Simulation summary

formula  space group  system  theory  calculated band gap [eV]
tin silicide Sn5Si  No. 36  -  PBEsol  0.00
cesium gold carbide CsAuC2  No. 123  (110) slab, 10.0 Å thin film  HSE06  2.76
Ti4CoNi3 intermetallic  No. 38  -  HSEsol  0.00
Ti2CO  I41/amd  (110) surface, 9.0 Å film  HSE06  0.00